Simulation summary

compound & symmetry & case & functional & remark & result \\
\hline
a-InGaZnO4 with 6.9 surface OH sites per nm² & - & band of the bend of OH bonded to Ga and In (the 2nd highest in wavenumber of 3 such; one mode per cell) at the reacting site before the step O-H* + AlMe3 → O-AlMe2* + CH4, 1.2 nm² cell & r²SCAN+rVV10 & not checked against measurements; one small patch, and a learned potential made the glass & I_IR per cell (E ⊥ surface) 10 km/mol \\
reactant complex of the gas-phase abstraction Co(Me-amd)2 + H → Co(CH3NC(CH3)NCH2)(Me-amd) + H2 & - & triplet; Me-amd: N,N'-dimethylacetamidinate & r²SCAN-D4//ωB97X-D3(BJ) & not checked against measurements & H_rel (298 K, separated reactants as zero) -149.5 kJ mol⁻¹ \\
cubic yttrium sesquioxide & - & substitutional Bi impurity at the Y site, on the Y site with 6 O neighbours at a mean 2.28 Å, net spin 1 μB at charge -1 and 0 μB at charge -2, in a metastable form at charge -2 & DD-r²SCAN & one charge is never the lowest (negative U) & ΔQ in the one-dimensional configuration coordinate diagram (-1/-2) 6.58 amu^½ Å; largest atomic displacement between the -1 and -2 charge states 0.42 Å \\
a-InGaZnO (In:Ga:Zn = 1:2:1) & - & Ga atom (bonded to 4 O at 1.85 to 1.91 Å) (the lower in coupling of 2 such), defect-free, quenched sample 5 & r2SCAN meta-GGA & such values missed their lab check; a learned potential made the glass & C_Q (e²qQ/h) of ⁷¹Ga 20.3 MHz; EFG asymmetry parameter η 0.50 \\
H interstitial in an amorphous In-Si mixed oxide (In:Si = 14:1 by moles of metal) & - & 152-atom sample no. 4, Fermi level at the conduction band minimum, against ½H2 & HSE06 hybrid DFT & a learned potential made the glass; not checked against measurements; includes a lasting rearrangement of the glass & minimum E_form over sites (q = -1, hydroxyl next to 2 trapped electrons) 0.46 eV \\
hexagonal La2O3 & P-3m1 & N on O's site, net spin 1 μB at charge +2 and 0 μB at charge +1 & HSE06 hybrid DFT & one charge is never the lowest (negative U); such values missed their lab check & structural relaxation energy of the q = +2 state from the atomic positions of the q = +1 state 1.29 eV; Huang–Rhys S of the final charge state +2 after a vertical transition at the geometry of charge state +1 43; effective phonon energy ħΩ in charge state +2, along the +2/+1 configuration coordinate 26 meV; structural relaxation energy of the q = +1 state from the atomic positions of the q = +2 state 1.24 eV; Huang–Rhys S of the final charge state +1 after a vertical transition at the geometry of charge state +2 44; effective phonon energy ħΩ in charge state +1, along the +2/+1 configuration coordinate 24 meV \\
Ge(100)-(2×1), with one H on each dimer atom, after adsorbing 6.3 O per nm² & - & reaction H2O(g) → O(surface) + H2(g), 1.28 nm² cell & RPBE//r²SCAN+rVV10 & r2SCAN+rVV10 missed its lab check on metals; a rebuilt layer, which a real surface needn't reach & mean reaction energy between zero coverage and this coverage 0.03 eV \\
aqueous oxidation of the Ge-Ge bond of Ge(OGeH3)(GeH3)2-GeH3 (a cluster model of germanium under its native oxide) by peracetic acid & - & 3 further explicit waters, etchant at 1 mol/L, multistep oxidation & r²SCAN-D4/SMD//B3LYP-D4 & this method missed its lab check; ωB97M-V's barriers for Ge and SiGe are far above those from measured etch rates & Gibbs free energy barrier at 25 °C (largest rise from the reactants or any preceding minimum) 83.7 kJ mol⁻¹; log10 of the per-bond transition state theory rate in s⁻¹ at 25 °C in 1 M etchant -1.9 \\
near-interface N vacancy complexed with 2 H atoms at Si2N2O/Si(001) & - & 0.2 Å into the Si from interface 1 & HSE06 hybrid DFT & one site in one model; the defect moves or rebonds away from this site; the passivant doesn't stay bonded at the defect; not checked against measurements & passivation energy gain relative to 2 free H atoms (positive = bound), for charge +1 both with and without the added atoms 5.16 eV; dissociation energy into 2 free H atoms, Fermi level at the VBM of Si 5.16 eV; E_b relative to 2 isolated H atoms (E_b > 0 if bound), E_F at midgap of Si 5.16 eV \\
hafnium(IV) oxide (HfO2) & #29 & polar orthorhombic structure, axes b < c < a, in shear on (001) along [010], other stresses relaxed & r2SCAN meta-GGA & - & true (Cauchy) shear stress when sheared by 1.4% 1.40 GPa; true (Cauchy) shear stress when sheared by 3.5% 3.47 GPa; true (Cauchy) shear stress when sheared by 7% 6.75 GPa; true (Cauchy) shear stress when sheared by 8.8% 8.23 GPa; true (Cauchy) shear stress when sheared by 10.5% 9.42 GPa; true (Cauchy) shear stress when sheared by 10.9% 9.55 GPa \\
4H-SiC & P63mc & C on Si's site next to Sc on Si's site, 4H polytype, charge 0, spin 1/2, on the hexagonal site of Si and the quasi-cubic site of Si, about Cs symmetry, nucleus: C with 3 Si at 1.86 to 1.87 Å, with the most spin & HSE06 hybrid DFT & - & isotropic HFCC for ¹³C 89.1 MHz; ¹³C anisotropic hyperfine parameter b (A∥ = a + 2b) 60.6 MHz; integrated spin magnetization in the atom's Voronoi volume 0.693 electrons; local s-channel spin population (PAW-sphere projection) 0.024 electrons; p-orbital spin population in the atom's PAW sphere 0.343 electrons \\
interstitial F at the metastable form of the coincidence interface of C54 TiSi2(001) with N-terminated wurtzite AlN(000-1) & - & most stable interstitial site, one solute atom per 0.79 nm², matched at 4:9 surface cells, rotated by 0.1°, AlN strained by 2.5% and 1.9%, with a the shortest axis and c the longest & r2SCAN meta-GGA & not checked against measurements; an idealized interface, with no sites tried inside the AlN; the clean interface may be only metastable & E_seg relative to a bulk TiSi2 interstitial site (negative = bound) -4.02 eV \\